Calculated properties

crystal & symmetry & case & method & remark & ΔE$_{sub}$ [eV] \\
\hline
Li$_{6}$O$_{6}$U & R$\bar{3}$m & F$_{O}$ defect, 1-in-24 replacement & DFT-PBEsol & - & -0.56 \\
3C-SiC & F-43m & Mg substituting for Si, 1 in 27 & DFT-HSE06 & - & 4.98 \\
LuAlO3 & Imma & Cd substituting for Al, 1 in 8 & DFT-r2SCAN & doubtful & 8.80 \\
majindeite (Mg$_{2}$Mo$_{3}$O$_{8}$) & - & Ga$_{Mo}$ defect, 1-in-6 replacement & DFT-r2SCAN & doubtful: a label or description may not fit the structure that was computed & 1.15 \\
orthorhombic perovskite KNbO$_{3}$ & - & Re$_{Nb}$ defect, 1-in-6 replacement & DFT-PBEsol & - & 4.18 \\
skippenite (Bi2Se2Te) & R-3m & Cd substituting for Bi, 1 in 14 & DFT (LDA) & doubtful: it includes the strain energy of another functional's geometry & 0.40 \\
Ga$_{2}$In$_{3}$N$_{8}$Sc$_{3}$ & P2/m & Sn$_{Ga}$ defect (site 2 of 2), 1-in-4 replacement & DFT-r2SCAN & - & 1.69 \\
BaSnZn & P6$_{3}$/mmc & Ga$_{Zn}$ defect, 1-in-8 replacement & DFT-HSE06 & - & 0.06 \\
MnNiPd$_{6}$ & P4/mmm & Au$_{Pd}$ defect (next to 2 Mn, 2 Ni and 8 Pd), 1-in-24 replacement & DFT-r2SCAN & doubtful: the cells may be in different spin or electronic states, so their differences needn't come from the stated change & -0.28 \\
AlNbO$_{6}$Sr$_{2}$ & Fm$\bar{3}$m & Ca$_{Nb}$ defect, 1-in-4 replacement & DFT-PBEsol & - & 8.31 \\
Al$_{4}$NiPt$_{3}$ & P4/mmm & Cu$_{Pt}$ defect (14-fold site), 1-in-12 replacement & r²SCAN+rVV10 & - & 1.01 \\
Fr2AgTlI6 & Fm-3m & Cd substituting for Tl, 1 in 4 & SCAN+rVV10 & doubtful: it includes the strain energy of another functional's geometry & -0.27 \\
Au$_{2}$BaGa$_{2}$ & I4/mmm & Ag$_{Au}$ defect, 1-in-10 replacement & r²SCAN+SOC & doubtful: it includes the strain energy of another functional's geometry & 0.92 \\
Ag2SnTe3 & Cc & S substituting for Te (site 3 of 3), 1 in 18 & DFT-HSE06 & - & -0.10 \\
In$_{2}$N$_{8}$Sc$_{3}$Y$_{3}$ & P2/m & P$_{N}$ defect (next to 1 In, 2 Sc and 3 Y), 1-in-16 replacement & DFT-r2SCAN & - & 2.48 \\
chalcopyrite As$_{2}$SnZn & I$\bar{4}$2d & Cu$_{Zn}$ defect, 1-in-8 replacement & DFT-r2SCAN & - & 0.97 \\
AsIn$_{6}$Sb$_{5}$ & P1 & Ga$_{In}$ defect (site 3 of 6), 1-in-18 replacement & DFT-PBEsol & - & -0.10 \\
GeSi$_{10}$Sn & Pmm2 & Co$_{Si}$ defect (site 7 of 10), 1-in-20 replacement & DFT-HSE06 & doubtful: it includes the strain energy of another functional's geometry & 2.26 \\
InIr$_{2}$Sc & P4/mmm & Ag$_{Ir}$ defect, 1-in-16 replacement & MACE-MPA-0 (machine-learned potential) & - & 0.98 \\
Heusler TiPd2Sn & Fm-3m & Pt substituting for Pd, 1 in 16 & TM & doubtful: it includes the strain energy of another functional's geometry & -0.07 \\
Pt7Cu & Fm-3m & Co substituting for Cu, 1 in 4 & DFT-HSE06 & doubtful: it includes the strain energy of another functional's geometry & -1.21 \\
Bi$_{2}$SnZn & I$\bar{4}$2d & Sc$_{Sn}$ defect, 1-in-8 replacement & DFT-HSE06 & doubtful: it includes the strain energy of another functional's geometry & -0.16 \\
NpOSe & P4/nmm & P$_{Se}$ defect, 1-in-8 replacement & DFT-PBEsol & - & 1.59 \\
BeF$_{4}$Sr & P2$_{1}$/c & Cu$_{Be}$ defect, 1-in-8 replacement & DFT-r2SCAN & - & 6.18 \\